Calculated properties

ordered Ba$_{0.2}$Sr$_{0.8}$O (space group C2/m) by hybrid DFT (HSE06) -> calculated smallest valence-to-conduction band separation at the same k-point 4.43 eV
HgAg$_{2}$SiS$_{4}$ (space group I$\bar{4}$2m) by hybrid DFT (HSE06) -> calculated E$_{gap}$ 1.55 eV
Al$_{3}$Pd$_{3}$ZrY$_{2}$ (space group Amm2) by DFT (r2SCAN) -> net magnetic moment μ 0.00 μB per atom
Zn2PtO4 (space group Imma), (001) surface by r2SCAN+rVV10 -> γ$_{surf}$ 1.60 J/m2
PtCuSbS$_{3}$ (space group P2$_{1}$2$_{1}$2$_{1}$) by DFT (r2SCAN) -> modulus of rigidity 28 GPa, elastic modulus (E) 73 GPa
Ni$_{2}$CaF$_{6}$ (space group P$\bar{3}$1m) by Boltzmann equation in r2SCAN+U -> wave-like tunneling fraction of the lattice thermal conductivity at 300 K from the Boltzmann transport equation with r2SCAN+U 4.92 %, mean relative phonon linewidth at 300 K (r2SCAN+U) 1.7 %
Be$_{3}$ZnTe$_{4}$ (space group I$\bar{4}$2m), temperature: 300, mass of: Zn, mass: 9.0 by Boltzmann equation in the hybrid HSE06, with Zn's mass set to 9 -> average lattice thermal conductivity at 300 K from the Boltzmann transport equation (HSE06, mass of one element changed) 41.34 W/mK, κ$_{L}$ along the highest-κ$_{L}$ direction with one element's mass modified (BTE, HSE06, 300 K) 42.32 W/mK, phonon thermal conductivity κ$_{ph}$ in the lowest-κ direction at 300 K, from the Boltzmann equation with the HSE06 hybrid functional and a modified mass for one element 39.37 W/mK, phonon thermal conductivity anisotropy (highest/lowest direction) at 300 K from the Boltzmann equation in HSE06, with mass substitution on one element 1.07, average κ$_{L}$ without isotope scattering at 300 K (HSE06 BTE, one element's mass modified) 60.10 W/mK, average phonon linewidth-to-frequency ratio at 300 K from the HSE06 Boltzmann transport equation with the mass of one element altered 0.34 %
NiBi$_{2}$O$_{6}$ (space group P4$_{2}$/mnm) by HSE06, on the structure from r2SCAN+U, of the electrons alone, at long wavelengths -> HSE06 refractive index 2.485, optical birefringence from the HSE06 hybrid functional 0.074
KNaTiO3 (space group C2/c) by hybrid DFT (HSE06) -> calculated smallest valence-to-conduction band separation at the same k-point 5.47 eV
Ti$_{3}$MnSe$_{6}$(2$\bar{1}$$\bar{1}$6) slab (space group R$\bar{3}$) by DFT (r2SCAN) -> γ$_{surf}$ 0.40 J/m2
ordered Sc$_{0.25}$Al$_{0.75}$N (space group Pmn2$_{1}$) by an independent-particle absorption spectrum (r2SCAN, shifted to HSE06's gap) -> calculated optical absorption edge minus bandgap 0.27 eV, birefringence at a wavelength of 589 nm 0.018, real part of the complex refractive index at 589 nm 2.17
RhHfSi (space group Pnma) by DFT (r2SCAN) -> net magnetic moment μ 0.00 μB per atom
Sn$_{2}$TiO$_{6}$ (space group P4$_{2}$/mnm) by an optimally tuned hybrid (PBE-based, with a spin-orbit correction) -> offset of the lowest direct gap above the band gap, calculated with the optimally tuned hybrid 0.00 eV
BaSr2UN4 (space group Fmm2) by DFT (r2SCAN) -> ρ 6.75 g/cm³, decomposition energy (negative if stable) 19 meV atom⁻¹, energy of cohesion 4.99 eV per atom
Al$_{3}$Ta$_{4}$ (space group P6/mmm) by DFT (r2SCAN) -> ρ 11.54 g/cm³, decomposition energy (negative if stable) 60 meV atom⁻¹, energy of cohesion 6.34 eV per atom, DOS(E$_{F}$) 0.68 per eV per atom
PtMgPr (space group P$\bar{6}$2m) by r2SCAN, with independent particles -> 248 nm k value of the film 2.07, film n at 248 nm 1.63
Heusler MnFe$_{2}$Si by DFT-PBEsol -> largest phonon-limited transport spin polarisation along any direction 0.00 %, magnitude of the mean spin polarization P of the phonon-limited conductivity 0.00 %, phonon-limited resistivity along the most conductive direction at 300 K 65.37 uOhm cm
GaScO$_{3}$(100) slab (space group C2/m) by DFT (r2SCAN) -> γ$_{surf}$ 0.68 J/m2
KSbB$_{2}$O$_{6}$ (space group Cc) by DFT (r2SCAN) -> net magnetic moment μ 0.00 μB per atom
Co$_{2}$Zr$_{6}$N (space group P2$_{1}$/c) by DFT (r2SCAN) -> ρ 6.94 g/cm³, decomposition energy (negative if stable) 39 meV atom⁻¹, energy of cohesion 5.94 eV per atom, DOS(E$_{F}$) 0.75 per eV per atom
SbO$_{2}$F (space group Cc) by DFT (r2SCAN) -> calculated E$_{gap}$ 2.19 eV
VSr$_{3}$O$_{6}$ (space group Cmc2$_{1}$) by HSE06, on the structure from r2SCAN, of the electrons alone, at long wavelengths -> optical birefringence 1.314, refr. index 2.255
V$_{4}$CaO$_{9}$ (space group P4/n) by r2SCAN+U -> r2SCAN+U BTE phonon MFP at 50% thermal conductivity accumulation at 300 K 45.3 nm, four-phonon scattering fraction for heat-carrying modes at 300 K from the Boltzmann transport equation with r2SCAN+U 5.7 %, ratio of polycrystalline (50 nm grains) to single-crystal lattice thermal conductivity at 300 K in r2SCAN+U 54 %
IrNiZr (space group P6$_{3}$/mmc) by DFT (r2SCAN) -> spin polarization of the current (negative for minority spin) 0.00 %, smallest principal value of the plasma frequency tensor 4.15 eV, free-carrier plasma frequency along the direction where it is highest 4.90 eV, ρ × λ 12.3 10⁻¹⁶ Ω m², ρλ along the best axis 10.0 10⁻¹⁶ Ω m², ρλ figure of merit along the least favorable axis 14.0 10⁻¹⁶ Ω m²
LiBC4N4 (space group P-43m) by a learned potential, harmonic, on a structure that the potential relaxed and DFT didn't -> frequency of the softest zone-centre optic mode with a machine-learning interatomic potential (negative when imaginary) 63 cm-1, ω$_{max}$(Γ) (MLIP, no LO-TO splitting) 2312 cm-1, minimum phonon frequency over cell-doubling q-points with a machine-learned interatomic potential (negative values denote imaginary frequencies) 29 cm-1, largest imaginary phonon frequency from a machine-learning potential (given as negative, 0 if none) 0 cm-1, phonon ω$_{max}$ (MLIP) 2313 cm-1, mean phonon frequency ⟨ω⟩ (MLIP) 633 cm-1
Sr$_{3}$P$_{4}$ (space group Fdd2) by phonons at Γ and the response to a field (r2SCAN+rVV10) -> ε$_{s}$ (AMSET input) 14.3, ħω_po 27 meV
double perovskite tricalcium tungstate, temperature: 300 by hybrid DFT (HSE06) -> HSE06 BTE lattice thermal conductivity κ$_{L}$ in the best-conducting direction at 300 K 2.45 W/mK, average lattice thermal conductivity without isotope scattering at 300 K from the Boltzmann transport equation using HSE06 2.32 W/mK, HSE06-BTE ratio of four-phonon to total scattering for heat-conducting modes at T = 300 K 20.6 %, phonon mean free path at 50% cumulative lattice thermal conductivity at 300 K (BTE, HSE06) 15.1 nm, 300 K lattice thermal conductivity (LTC) along a from the Peierls–Boltzmann equation using HSE06 2.22 W/mK, lattice thermal conductivity along the b axis at 300 K from the Boltzmann transport equation with HSE06 2.29 W/mK
ZnZr$_{2}$(211) slab (space group I4/mmm) by DFT (r2SCAN) -> γ$_{surf}$ 1.88 J/m2
ZnBeSi$_{2}$P$_{4}$ (space group I$\bar{4}$) by G₀W₀@r2SCAN (with r2SCAN's spin-orbit coupling added) -> calculated minimum direct band gap (G0W0+SOC) 2.15 eV, calculated difference between the direct and fundamental band gaps (G0W0+SOC) 0.00 eV
aluminium arsenate (space group I$\bar{4}$) by r2SCAN, without spin-orbit coupling, at 300 K -> electron effective mass for density of states calculations 0.56 mₑ, hole density-of-states effective mass 27.59 mₑ
half-Heusler SnPdTi by DFT (r2SCAN) -> κ$_{L}$ along a at 300 K (BTE, r2SCAN) 14.55 W/mK, lattice thermal conductivity along the b axis at 300 K (BTE, r2SCAN) 14.55 W/mK, lattice thermal conductivity κ$_{L}$ in the c direction at 300 K from the phonon BTE with the r2SCAN functional 14.55 W/mK, phonon mean free path at which the normalized cumulative κ$_{L}$ reaches 0.5 (BTE with r2SCAN, T = 300 K) 95.0 nm, direction-averaged phonon thermal conductivity of the isotopically pure crystal at 300 K from the Boltzmann transport equation with r2SCAN 15.20 W/mK, 4ph share of heat-carrying phonon scattering at T = 300 K in r2SCAN 4.69 %
Zn$_{2}$OS (space group I$\bar{4}$2d) by DFT (r2SCAN) -> κ$_{L}$ along a at 300 K (BTE, r2SCAN) 20.56 W/mK, lattice thermal conductivity along the b axis at 300 K (BTE, r2SCAN) 20.56 W/mK, lattice thermal conductivity κ$_{L}$ in the c direction at 300 K from the phonon BTE with the r2SCAN functional 22.06 W/mK, phonon mean free path at which the normalized cumulative κ$_{L}$ reaches 0.5 (BTE with r2SCAN, T = 300 K) 178.3 nm, direction-averaged phonon thermal conductivity of the isotopically pure crystal at 300 K from the Boltzmann transport equation with r2SCAN 22.31 W/mK, four-phonon (4ph) share of scattering among the phonons responsible for heat transport at 300 K from the Peierls–Boltzmann equation in r2SCAN 11.6 %